First-principles data

We ran PBEsol on BaCaFeN2 (space group C2/m) and found that its magnetic moment is 0.38 μB per atom.
When Ba2OsP2 (space group I4/mmm) (at 4 GPa) is calculated with r2SCAN, the magnetic moment is 0.06 μB per atom.
We ran v2-sregTM on MnPt3Co2 (space group No. 6) (lattice parameters set to MnFe3Co2 values) and found that its magnetic moment is 0.73 μB per atom.
We ran r²SCAN+SOC on Nb2RuIrO8 (space group No. 44) (biaxial ε_∥ = +0.5%, (001) plane) and found that its magnetic moment is 0.08 μB per atom.
We ran SCAN on CdCoF5 (space group Immm) (spins ferromagnetic) and found that its magnetic moment is 0.57 μB per atom.
When Hf2CrSi2 (space group No. 12) is calculated with r2SCAN, the magnetic moment is 0.32 μB per atom.
We ran r2SCAN on Ni5LiP (space group No. 123) (+4.5% uniaxial strain parallel to [110]) and found that its magnetic moment is 0.18 μB per atom.
We ran MS0 on Fe4Ni5 (space group No. 139) and found that its magnetic moment is 1.68 μB per atom.
We ran r2SCAN on CoGa2O6 (space group No. 58) (in the ferromagnetic phase) and found that its magnetic moment is 0.33 μB per atom.
When Sr4TiRuO8 (space group No. 65) is calculated with r²SCAN-L, the magnetic moment is 0.14 μB per atom.
We ran TPSS on V2FeC2 (space group No. 36) and found that its magnetic moment is 0.29 μB per atom.
When MnO2 (space group No. 58) is calculated with LDA, the magnetic moment is 0.00 μB per atom.
We ran HSE06 on Fe2CoMn3 (space group No. 10) (under 12 GPa pressure) and found that its magnetic moment is 0.00 μB per atom.
We ran PBEsol on W2Co3Cu (space group R-3m) (on the lattice of Nb2Co3Cu) and found that its magnetic moment is 0.29 μB per atom.
We ran r2SCAN on CrHgO2 (space group No. 166) (lattice parameters set to CrZnO2 values) and found that its magnetic moment is 0.61 μB per atom.
We ran HSE06 on RaCrS2 (space group No. 129) and found that its magnetic moment is 1.00 μB per atom.
We ran PBEsol on MnFe3Si4 (space group R3) (+1.6% biaxial strain in the (0001) plane) (remark: doubtful: the smearing may have much effect on the result) and found that its magnetic moment is 0.12 μB per atom.
We ran HISS on Fe3MnNi12 (space group No. 123) and found that its magnetic moment is 1.48 μB per atom.
We ran HISS on a two-dimensional structure of NpSO5 (under an in-plane biaxial strain of +3.6%) and found that its magnetic moment is 0.14 μB per atom.
When TiMnPd6 (space group No. 123) is calculated with LDA+SOC, the magnetic moment is 0.51 μB per atom.
We ran PBEsol+SOC on MgCo2 (space group No. 227) (up-up-down-down spin configuration) and found that its magnetic moment is 0.00 μB per atom.
We ran LDA on V3Cr2C2N3 (space group R3m) and found that its magnetic moment is 0.43 μB per atom.
We ran PBEsol+SOC on MoPt3 (space group No. 221) (biaxial ε_∥ = -0.75%, (001) plane) and found that its magnetic moment is 0.36 μB per atom.
We ran r2SCAN on CrAu5 (space group No. 65) (-2.4% uniaxial strain parallel to [010]) and found that its magnetic moment is 0.73 μB per atom.